Relaxed structures from a DFT study of these cases:
- C on O's site with added H near the interface of amorphous HfO2 on amorphous InGaZnO4
- C on O's site near the interface of amorphous HfO2 on amorphous InGaZnO4

They can include metastable forms and reference structures, such as a clean host or a free molecule. Learned potentials proposed many of the starting structures, and made any amorphous part.

A periodic cell (CGa20HHf40In20O159Zn20, charge +2, net moment 1 μB), relaxed in r2SCAN:
261
Lattice="11 0 0 0 11 0 0 0 26.3517" pbc="T T T"
O 7.827 1.04 0.045
O 6.024 8.4 0.185
In 1.772 9.364 0.171
O 4.516 5.648 0.388
O 5.153 0.096 0.477
Ga 0.934 4.401 0.684
O 3.423 8.25 0.744
In 9.443 2.255 0.795
O 10.455 5.693 0.914
Zn 5.219 2.058 0.954
O 0.276 8.063 1.115
O 7.612 9.807 1.567
O 7.176 5.518 1.749
Zn 6.982 7.629 1.739
In 1.921 1.129 1.829
In 9.697 9.672 1.807
O 0.76 10.399 1.804
O 1.931 5.5 1.893
In 4.793 9.598 1.867
Zn 7.217 0.655 2.008
O 0.912 2.994 2.036
In 3.79 6.548 2.083
O 3.687 2.215 2.198
Ga 9.008 5.571 2.194
O 6.625 2.528 2.267
O 8.84 7.521 2.305
Ga 0.645 6.778 2.366
O 9.233 0.97 2.585
O 9.252 3.723 2.589
Zn 2.87 3.825 2.864
Zn 6.134 4.278 2.911
O 3.162 10.493 2.906
O 5.293 7.794 2.967
O 1.884 7.83 3.338
O 5.818 10.964 3.361
O 4.439 4.96 3.478
O 10.476 5.972 3.59
Ga 1.46 9.816 3.551
Zn 4.216 1.037 3.721
Zn 8.092 2.538 3.724
In 0.071 3.915 3.793
O 10.367 9.482 3.884
O 1.241 0.762 4.116
In 10.17 0.6 4.515
In 9.191 7.661 4.475
O 1.95 4.15 4.572
O 7.673 6.115 4.702
O 7.419 8.768 4.83
Ga 6.872 10.459 4.757
O 6.773 3.317 4.951
In 5.828 7.313 4.979
O 8.163 0.768 5.195
O 10.17 2.745 5.218
Ga 2.091 7.619 5.171
O 3.752 1.979 5.389
O 1.792 9.413 5.442
In 3.684 4.584 5.564
O 3.602 6.788 5.578
Ga 7.241 4.807 5.92
Zn 5.524 2.134 6.034
In 2.074 0.707 6.096
O 5.939 0.091 6.239
O 0.768 6.711 6.157
O 5.565 5.451 6.321
C 10.55 7.272 6.398
O 10.903 0.06 6.487
Zn 10.979 9.191 6.471
O 5.412 8.303 6.872
Ga 10.63 2.965 6.978
Ga 7.782 0.942 7.063
O 8.282 4.843 7.445
Zn 4.396 6.725 7.445
Ga 4.965 9.991 7.379
O 1.143 2.013 7.578
O 3.212 10.611 7.572
O 6.517 2.206 7.686
O 3.293 4.683 7.673
Ga 9.703 6.044 7.692
O 9.213 2.088 7.816
O 10.91 4.567 7.798
H 6.849 7.279 7.903
O 8.514 10.489 7.952
In 10.391 0.351 8.529
Zn 1.579 5.003 8.46
O 7.47 7.25 8.653
O 0.625 9.441 8.706
In 7.826 3.411 8.947
O 5.758 10.412 8.98
Ga 2.397 9.98 9.144
Zn 2.037 2.191 9.225
O 4.505 6.441 9.309
In 7.547 9.255 9.272
Zn 5.512 1.349 9.411
Ga 4.257 4.494 9.372
O 10.286 6.634 9.419
O 3.957 2.644 9.537
O 3.615 8.857 9.931
O 6.105 4.472 10.031
Ga 10.898 8.33 10.048
O 2.128 0.411 10.213
O 2.404 5.345 10.222
O 7.17 1.921 10.288
O 10.121 0.927 10.456
In 6.328 6.587 10.507
Ga 3.135 7.129 10.638
O 9.279 9.073 10.567
O 8.922 3.954 10.695
Ga 9.624 5.662 10.856
O 1.414 2.702 10.997
O 6.44 8.716 11.002
O 1.386 7.9 11.075
Ga 4.874 9.79 11.06
O 5.048 0.604 11.267
In 8.325 0.651 11.405
Zn 0.695 0.577 11.613
In 3.433 1.802 11.598
O 8.164 6.475 11.588
Zn 6.842 3.373 11.713
Ga 1.73 4.34 11.769
O 10.993 5.124 11.946
O 4.554 6.712 11.888
O 3.559 3.868 12.168
In 9.846 3.205 12.527
In 8.617 8.439 12.549
O 0.229 9.906 12.563
O 4.195 9.352 12.737
O 7.923 2.144 12.916
Ga 4.511 5.199 12.908
Ga 1.045 8.297 12.973
O 8.037 10.466 13.025
O 10.773 1.524 13.212
O 6.239 4.534 13.167
O 2.593 0.937 13.283
O 10.386 7.432 13.345
O 2.011 6.649 13.43
Zn 5.521 8.244 13.475
O 1.201 3.876 13.632
Zn 7.761 5.815 13.777
O 7.228 7.643 13.834
O 9.373 4.601 14.022
Zn 10.27 10.691 13.981
Zn 3.284 10.265 14.141
Hf 0.224 5.696 14.158
Hf 1.44 2.058 14.495
Hf 7.412 0.954 14.648
O 4.269 5.489 14.726
O 1.841 8.821 14.72
O 5.651 2.239 15.067
Hf 2.994 7.108 15.26
O 4.707 8.204 15.296
Hf 5.686 4.216 15.414
O 8.962 10.869 15.401
O 0.659 0.288 15.518
O 8.42 2.35 15.737
O 7.342 5.218 15.727
O 6.078 10.811 15.718
O 2.884 2.587 15.839
O 1.649 5.639 15.831
O 0.09 2.773 15.927
O 10.199 6.009 15.928
O 3.336 10.713 16.031
Hf 9.194 4.254 16.226
Hf 4.521 1.236 16.52
Hf 9.997 1.147 16.59
Hf 1.312 9.715 16.714
Hf 5.843 9.015 16.761
O 7.529 8.047 16.918
O 2.411 7.842 17.122
O 10.812 8.252 17.133
O 5.369 4.259 17.333
Hf 1.771 3.344 17.477
Hf 0.609 6.405 17.456
O 10.891 4.327 17.651
O 10.481 10.596 17.839
O 5.093 7.388 17.89
O 5.853 1.454 18.025
O 8.315 4.604 17.989
Hf 6.764 6.098 18.13
Hf 9.047 8.753 18.135
O 9.34 1.99 18.312
O 3.469 2.259 18.253
O 2.26 10.254 18.339
O 5.105 9.91 18.503
O 2.122 5.133 18.551
O 7.97 10.403 18.567
O 1.027 1.973 18.654
Hf 3.556 8.485 18.992
Hf 5.216 3.202 19.135
O 8.126 7.175 19.185
Hf 9.839 3.799 19.322
O 10.604 6.104 19.326
Hf 9.661 0.434 19.647
Hf 6.31 0.243 19.733
Hf 2.553 0.834 19.666
O 5.856 5.276 19.686
O 1.676 7.757 19.67
O 9.989 8.875 19.984
O 6.843 2.488 20.143
O 4.554 1.264 20.362
Hf 1.407 5.755 20.375
O 0.501 0.161 20.608
O 8.662 4.797 20.576
O 4.28 7.59 20.643
O 2.989 9.909 20.602
O 0.451 4.022 20.724
O 9.671 2.218 20.786
O 4.151 3.832 20.76
O 8.104 0.168 20.926
Hf 9.279 6.735 20.903
Hf 0.811 9.109 21.023
O 2.268 1.983 21.369
O 5.973 9.928 21.438
Hf 4.704 5.711 21.551
Hf 7.534 3.529 21.706
O 0.193 7.028 21.752
O 7.893 7.853 21.849
Hf 0.382 2.241 21.86
O 2.574 5.931 21.99
Hf 4.176 9.221 22.231
Hf 4.12 2.326 22.281
O 6.543 5.214 22.265
Hf 7.876 9.799 22.401
O 2.089 8.689 22.605
O 10.045 9.563 22.578
O 4.012 0.212 22.829
O 6.153 2.396 22.845
O 9.007 5.718 22.88
O 5.08 7.409 23.092
O 4.181 4.29 23.169
O 8.665 2.966 23.294
O 0.61 0.829 23.447
Hf 1.563 6.956 23.439
O 0.378 3.413 23.513
Hf 7.29 6.731 23.538
O 8.493 0.141 24.006
O 7.241 8.752 24.15
O 3.252 2.141 24.26
Hf 9.684 4.468 24.355
Hf 10.379 10.457 24.351
O 6.104 0.291 24.556
Hf 7.264 2.012 24.569
O 0.126 6.052 24.621
O 3.926 9.272 24.563
O 2.986 6.342 24.73
Hf 4.114 0.262 24.842
O 5.944 5.844 24.838
O 0.603 8.677 24.876
Hf 1.184 2.111 24.976
Hf 4.03 4.328 25.119
O 8.53 6.338 25.29
Hf 4.629 7.423 25.266
O 5.576 3.03 25.658
O 8.245 3.609 25.684
Hf 7.232 10.022 25.799
O 10.758 0.89 25.905
O 10.77 3.425 25.942
Hf 10.18 7.329 25.861
O 9.292 9.294 25.929
O 2.297 3.692 25.993
O 2.373 0.429 26.1
Zn 6.874 4.917 26.272

A periodic cell (CGa20HHf40In20O159Zn20, charge +1), relaxed in r2SCAN:
261
Lattice="11 0 0 0 11 0 0 0 26.3517" pbc="T T T"
O 7.863 1.033 0.039
O 6.045 8.427 0.185
In 1.765 9.394 0.222
O 4.517 5.675 0.391
O 5.14 0.138 0.459
Ga 0.948 4.438 0.707
O 3.431 8.275 0.723
In 9.438 2.257 0.81
O 10.469 5.706 0.878
Zn 5.211 2.087 0.994
O 0.281 8.065 1.145
O 7.687 9.795 1.532
O 7.227 5.563 1.704
Zn 7.02 7.662 1.774
In 4.799 9.624 1.84
O 0.749 10.449 1.804
In 1.958 1.155 1.874
O 1.949 5.541 1.924
In 9.731 9.615 1.881
Zn 7.257 0.669 1.98
O 1.014 3.062 2.102
In 3.79 6.583 2.088
O 6.689 2.602 2.174
Ga 9.053 5.579 2.195
O 3.712 2.253 2.267
Ga 0.665 6.81 2.444
O 8.88 7.525 2.376
O 9.306 3.715 2.512
O 9.168 1.012 2.73
O 3.168 10.553 2.849
Zn 2.832 3.872 2.896
Zn 6.194 4.33 2.874
O 5.294 7.81 2.936
O 5.894 10.985 3.228
O 4.451 4.933 3.434
O 1.876 7.899 3.359
O 10.505 5.877 3.562
Ga 1.462 9.89 3.586
Zn 8.145 2.566 3.667
Zn 4.255 0.993 3.775
In 0.058 3.83 3.843
O 10.425 9.503 3.91
O 1.196 0.84 4.141
O 7.59 5.988 4.56
In 9.181 7.562 4.566
In 10.112 0.497 4.674
Ga 6.791 10.377 4.72
O 1.866 4.28 4.803
O 7.35 8.683 4.798
O 6.815 3.239 4.908
In 5.78 7.243 4.96
O 10.007 2.671 5.203
Ga 2.131 7.777 5.217
O 3.799 2.143 5.37
O 2.127 9.59 5.359
O 8.084 0.481 5.504
In 3.902 4.367 5.483
O 3.588 6.751 5.473
O 5.371 10.965 5.757
Zn 5.666 1.96 5.92
Ga 7.264 4.749 5.879
In 2.09 0.656 6.124
O 0.791 6.879 6.139
O 5.591 5.397 6.295
C 10.383 7.335 6.378
O 0.01 10.998 6.595
Zn 1.487 5.095 6.713
O 5.388 8.211 6.9
Zn 10.542 9.174 6.93
Ga 10.473 2.88 6.98
Ga 4.98 9.945 7.225
Ga 7.831 0.665 7.371
O 8.253 4.767 7.435
Zn 4.274 6.639 7.357
O 1.12 2.099 7.49
O 3.221 4.734 7.518
O 6.521 2.097 7.631
O 10.886 4.544 7.551
Ga 9.697 6.002 7.631
O 3.324 10.659 7.702
H 6.683 7.369 7.897
O 9.185 1.984 7.985
O 8.962 10.272 8.06
O 6.362 10.587 8.349
O 7.359 7.206 8.594
In 10.641 0.44 8.74
O 0.693 9.171 8.692
In 7.668 3.39 8.94
Ga 2.363 9.935 9.122
Zn 5.392 1.334 9.17
Zn 1.966 2.369 9.15
O 4.4 6.487 9.248
Ga 4.014 4.571 9.318
In 7.721 9.145 9.253
O 10.148 6.524 9.419
O 3.871 2.699 9.474
O 1.556 0.412 9.832
O 5.985 4.494 9.987
Ga 10.915 8.145 10.017
O 3.521 8.853 10.035
O 6.908 1.916 10.338
O 2.51 5.265 10.39
In 6.255 6.584 10.43
O 9.945 1.029 10.633
Ga 3.076 7.056 10.628
O 9.357 8.971 10.642
O 4.614 0.4 10.712
O 8.748 3.912 10.735
O 6.395 8.773 10.842
Ga 9.527 5.593 10.871
O 1.474 2.624 11.045
O 1.35 7.785 11.128
Ga 4.794 9.658 11.154
In 8.113 0.64 11.41
In 3.477 1.868 11.55
Zn 0.632 0.637 11.636
O 8.083 6.47 11.599
Zn 6.786 3.443 11.688
Ga 1.73 4.304 11.795
O 10.922 5.015 11.938
O 4.56 6.759 11.883
O 3.584 3.787 12.353
In 9.765 3.131 12.515
In 8.655 8.432 12.574
O 0.307 9.928 12.592
O 7.849 2.127 12.94
Ga 4.508 5.236 12.888
O 4.393 9.484 12.905
Ga 1.046 8.276 12.98
O 7.865 10.43 13.026
O 2.645 0.94 13.233
O 6.232 4.554 13.183
O 10.802 1.558 13.302
O 10.399 7.415 13.365
O 2.007 6.644 13.469
O 1.24 3.898 13.654
Zn 7.763 5.792 13.747
Zn 5.65 8.329 13.653
O 7.322 7.642 13.909
O 9.367 4.565 14.031
Zn 10.384 10.691 14.023
Hf 0.219 5.667 14.16
Zn 3.252 10.3 14.198
Hf 1.512 2.084 14.481
Hf 7.434 0.925 14.667
O 4.285 5.524 14.724
O 1.875 8.831 14.731
O 5.687 2.229 15.091
Hf 3.001 7.101 15.282
Hf 5.668 4.215 15.408
O 4.721 8.202 15.383
O 9.028 10.863 15.368
O 0.732 0.288 15.534
O 8.478 2.332 15.741
O 7.335 5.196 15.728
O 2.947 2.607 15.844
O 6.114 10.799 15.762
O 0.183 2.764 15.949
O 1.66 5.625 15.851
O 10.206 5.993 15.929
O 3.366 10.724 16.084
Hf 9.177 4.253 16.226
Hf 4.553 1.245 16.55
Hf 10.054 1.155 16.582
Hf 1.326 9.704 16.745
Hf 5.858 9.027 16.834
O 7.529 8.019 16.948
O 2.413 7.833 17.146
O 10.817 8.239 17.138
O 5.372 4.263 17.34
Hf 1.79 3.343 17.477
Hf 0.612 6.391 17.462
O 10.893 4.319 17.658
O 10.502 10.59 17.826
O 5.887 1.465 18.05
O 8.315 4.595 17.997
O 5.105 7.399 17.951
Hf 6.775 6.096 18.142
Hf 9.058 8.738 18.15
O 9.365 1.97 18.308
O 3.49 2.255 18.265
O 2.26 10.245 18.372
O 2.126 5.129 18.562
O 5.108 9.928 18.552
O 7.971 10.383 18.564
O 1.049 1.973 18.662
Hf 3.561 8.488 19.032
Hf 5.235 3.211 19.154
O 8.146 7.165 19.206
Hf 9.853 3.775 19.324
O 10.618 6.112 19.333
Hf 9.691 0.415 19.647
Hf 2.575 0.838 19.685
O 5.869 5.278 19.7
O 1.691 7.76 19.702
Hf 6.332 0.256 19.759
O 10.007 8.914 19.982
O 6.864 2.496 20.166
O 4.576 1.276 20.378
Hf 1.417 5.754 20.387
O 0.526 0.167 20.619
O 8.674 4.781 20.567
O 3.012 9.922 20.627
O 0.453 4.025 20.738
O 4.294 7.599 20.674
O 9.7 2.2 20.783
O 4.162 3.84 20.772
O 8.132 0.162 20.925
Hf 9.297 6.704 20.918
Hf 0.82 9.119 21.05
O 2.282 1.994 21.379
O 6.003 9.934 21.461
Hf 4.715 5.718 21.572
Hf 7.556 3.538 21.731
O 0.203 7.028 21.762
Hf 0.397 2.237 21.879
O 7.935 7.845 21.86
O 2.587 5.931 21.997
Hf 4.135 2.338 22.301
O 6.558 5.218 22.273
Hf 4.2 9.237 22.261
Hf 7.909 9.793 22.405
O 2.11 8.695 22.616
O 10.094 9.562 22.58
O 4.038 0.234 22.839
O 6.167 2.409 22.856
O 9.016 5.675 22.872
O 5.106 7.409 23.104
O 4.198 4.303 23.183
O 8.691 2.946 23.301
O 0.641 0.832 23.462
O 0.395 3.411 23.532
Hf 7.311 6.728 23.549
Hf 1.587 6.964 23.454
O 8.524 0.124 24.001
O 7.26 8.748 24.141
O 3.271 2.158 24.276
Hf 9.712 4.461 24.37
Hf 10.41 10.452 24.367
O 3.97 9.288 24.547
O 6.135 0.289 24.555
Hf 7.273 2.013 24.579
O 0.148 6.049 24.607
O 3.01 6.354 24.73
Hf 4.139 0.276 24.863
O 5.965 5.85 24.851
O 0.649 8.675 24.894
Hf 1.205 2.112 25.005
Hf 4.049 4.341 25.139
O 8.562 6.352 25.267
Hf 4.653 7.437 25.279
O 5.591 3.036 25.661
O 8.268 3.609 25.677
Hf 7.286 10.01 25.79
O 10.755 0.896 25.907
Hf 10.217 7.33 25.861
O 9.326 9.275 25.896
O 10.8 3.417 25.979
O 2.31 3.717 26.012
O 2.379 0.453 26.103
Zn 6.903 4.912 26.27

A periodic cell (CGa20HHf40In20O159Zn20, charge +4, net moment 1 μB), relaxed in r2SCAN:
261
Lattice="11 0 0 0 11 0 0 0 26.3517" pbc="T T T"
O 7.862 1.034 0.037
O 6.006 8.452 0.186
In 1.778 9.408 0.194
O 4.542 5.645 0.4
O 5.125 0.143 0.48
In 9.428 2.278 0.786
Ga 0.977 4.429 0.764
O 3.414 8.277 0.771
Zn 5.205 2.078 0.974
O 10.542 5.754 0.962
O 0.264 8.153 1.159
O 7.686 9.805 1.547
O 7.181 5.526 1.739
Zn 6.968 7.618 1.66
In 4.787 9.623 1.85
In 9.746 9.774 1.765
Zn 7.245 0.672 1.946
In 1.975 1.181 1.865
O 0.765 10.478 1.888
O 1.95 5.56 1.999
Ga 9.023 5.585 2.116
In 3.815 6.569 2.059
O 6.727 2.588 2.154
O 1.028 3.089 2.21
O 8.834 7.508 2.199
O 3.733 2.244 2.297
Ga 0.652 6.85 2.398
O 9.345 3.796 2.57
O 9.204 1.022 2.699
Zn 6.103 4.256 2.805
Zn 2.816 3.847 2.945
O 5.312 7.797 2.967
O 3.181 10.532 2.973
O 5.885 0.012 3.206
O 1.875 7.95 3.347
O 4.431 4.931 3.43
Zn 8.157 2.603 3.641
Ga 1.47 9.918 3.617
O 10.495 6.098 3.679
Zn 4.269 1.006 3.796
In 0.043 3.992 3.917
O 10.32 9.485 3.989
O 1.205 0.797 4.218
In 9.101 7.743 4.285
In 10.099 0.578 4.662
Ga 6.793 10.471 4.69
O 7.377 8.788 4.824
O 6.799 3.321 4.856
O 1.861 4.308 4.892
O 7.834 6.167 4.859
In 5.855 7.31 4.981
Ga 2.317 7.768 5.101
O 9.973 2.703 5.173
O 3.795 2.228 5.377
O 8.07 0.587 5.467
In 3.934 4.488 5.469
O 3.678 6.762 5.503
O 1.809 9.449 5.515
O 5.359 0.034 5.732
Zn 5.665 2.042 5.912
Ga 7.302 4.744 5.899
In 2.123 0.947 6.153
O 0.84 6.814 6.213
O 5.665 5.49 6.254
C 10.789 7.3 6.537
O 0.069 0.273 6.684
Zn 0.135 9.375 6.665
O 5.406 8.276 6.896
Ga 10.338 2.877 6.978
Zn 1.583 4.488 7.007
O 10.723 4.657 7.219
Ga 4.965 10.005 7.199
Ga 7.776 0.666 7.342
O 1.203 2.49 7.425
Zn 4.414 6.672 7.439
O 8.191 4.638 7.501
O 3.363 4.762 7.539
H 7.254 7.177 7.455
O 6.49 2.105 7.633
O 3.275 10.709 7.622
Ga 9.491 5.976 7.77
O 8.917 10.241 7.906
O 9.147 1.966 8.04
O 7.973 7.226 8.103
O 6.353 10.6 8.325
O 0.775 8.946 8.508
In 10.42 0.331 8.838
In 7.592 3.324 9.038
Ga 2.348 9.909 9.043
Zn 5.32 1.312 9.145
In 7.715 9.063 9.105
Zn 1.923 2.227 9.197
O 4.466 6.445 9.31
Ga 4.038 4.525 9.377
O 10.279 6.404 9.404
O 3.826 2.659 9.462
O 1.361 0.307 9.704
O 5.967 4.46 10.047
Ga 10.947 8.088 9.952
O 3.47 8.791 9.95
O 6.769 1.871 10.408
O 2.474 5.213 10.35
O 4.406 0.292 10.545
O 9.396 8.977 10.467
In 6.198 6.513 10.643
Ga 3.037 7.006 10.621
O 6.343 8.677 10.62
O 9.844 1.031 10.703
O 8.706 3.881 10.775
Ga 9.555 5.533 10.887
O 1.49 2.496 11.072
O 1.339 7.787 11.113
Ga 4.764 9.587 11.063
O 8.145 6.554 11.426
In 8.003 0.608 11.453
In 3.518 1.808 11.594
Zn 0.573 0.605 11.669
Zn 6.726 3.414 11.782
Ga 1.731 4.216 11.782
O 10.932 4.916 11.925
O 4.469 6.747 11.922
O 3.619 3.767 12.285
In 8.78 8.442 12.498
In 9.714 3.08 12.557
O 0.152 9.849 12.568
O 4.528 9.572 12.852
O 7.782 2.096 12.973
Ga 4.446 5.23 12.955
Ga 1.033 8.242 12.985
O 7.819 10.348 13.014
O 2.618 0.879 13.226
O 6.222 4.632 13.189
O 10.777 1.52 13.322
O 10.413 7.322 13.314
O 2.016 6.604 13.457
O 1.277 3.843 13.648
Zn 5.78 8.483 13.709
O 7.389 7.635 13.776
Zn 7.795 5.808 13.88
O 9.359 4.54 14.038
Zn 10.353 10.662 14.059
Hf 0.249 5.606 14.168
Zn 3.301 10.253 14.182
Hf 1.499 2.03 14.508
Hf 7.398 0.918 14.714
O 1.889 8.823 14.669
O 4.256 5.481 14.777
O 5.659 2.221 15.115
Hf 3.009 7.102 15.278
O 4.744 8.203 15.346
Hf 5.669 4.202 15.45
O 8.987 10.847 15.387
O 0.696 0.259 15.532
O 8.445 2.325 15.76
O 7.335 5.198 15.768
O 1.66 5.624 15.846
O 6.073 10.776 15.76
O 2.926 2.573 15.856
O 0.158 2.748 15.947
O 10.206 5.97 15.918
O 3.332 10.7 16.069
Hf 9.189 4.232 16.261
Hf 10.026 1.139 16.597
Hf 4.521 1.22 16.57
Hf 1.329 9.701 16.755
O 7.529 8.016 16.942
Hf 5.851 9.008 16.858
O 2.414 7.843 17.124
O 10.814 8.234 17.133
O 5.366 4.267 17.365
Hf 1.782 3.335 17.492
Hf 0.606 6.385 17.459
O 10.891 4.313 17.662
O 10.497 10.586 17.843
O 5.094 7.391 17.948
O 8.32 4.592 18.022
O 5.874 1.46 18.052
Hf 6.779 6.088 18.159
Hf 9.057 8.741 18.151
O 9.364 1.98 18.314
O 3.478 2.245 18.273
O 2.251 10.251 18.379
O 2.122 5.125 18.561
O 5.093 9.93 18.556
O 7.964 10.385 18.566
O 1.037 1.981 18.69
Hf 3.557 8.486 19.039
Hf 5.223 3.204 19.164
O 8.143 7.168 19.206
Hf 9.859 3.788 19.347
O 10.62 6.098 19.34
Hf 9.686 0.427 19.656
Hf 2.559 0.84 19.701
O 5.875 5.271 19.72
O 1.691 7.757 19.696
Hf 6.326 0.26 19.76
O 10.004 8.884 19.994
O 6.854 2.494 20.172
O 4.565 1.281 20.391
Hf 1.422 5.752 20.388
O 0.515 0.166 20.636
O 8.686 4.797 20.601
O 2.997 9.918 20.634
O 4.295 7.604 20.682
O 9.694 2.208 20.794
O 4.15 3.844 20.779
O 0.458 4.028 20.766
O 8.126 0.164 20.927
Hf 9.298 6.734 20.918
Hf 0.821 9.114 21.046
O 2.272 1.992 21.402
O 5.988 9.945 21.471
Hf 4.717 5.719 21.571
Hf 7.541 3.551 21.725
O 0.207 7.03 21.77
Hf 0.388 2.251 21.892
O 7.913 7.852 21.865
O 2.589 5.934 22.006
Hf 4.126 2.342 22.3
O 6.556 5.233 22.293
Hf 4.183 9.243 22.258
Hf 7.887 9.799 22.399
O 2.101 8.694 22.629
O 10.075 9.565 22.591
O 4.019 0.238 22.854
O 6.163 2.412 22.868
O 9.027 5.719 22.911
O 5.081 7.432 23.125
O 4.194 4.301 23.188
O 8.688 2.979 23.301
Hf 1.579 6.958 23.447
O 0.636 0.849 23.492
O 0.392 3.424 23.566
Hf 7.319 6.737 23.563
O 8.507 0.154 23.998
O 7.265 8.757 24.159
O 3.263 2.174 24.307
Hf 10.398 10.467 24.346
Hf 9.714 4.486 24.374
O 6.117 0.3 24.57
Hf 7.286 2.014 24.558
O 0.146 6.071 24.646
O 3.921 9.296 24.591
O 2.997 6.337 24.758
Hf 4.126 0.283 24.864
O 5.97 5.872 24.858
O 0.631 8.701 24.903
Hf 1.195 2.132 25.024
Hf 4.028 4.328 25.134
O 8.566 6.36 25.328
Hf 4.634 7.436 25.25
O 5.603 3.064 25.683
O 8.278 3.611 25.696
Hf 7.266 10.025 25.781
Hf 10.208 7.362 25.876
O 9.322 9.32 25.906
O 10.76 0.907 25.955
O 10.809 3.455 26.028
O 2.328 3.685 26.088
O 2.379 0.459 26.152
Zn 6.842 4.861 26.268
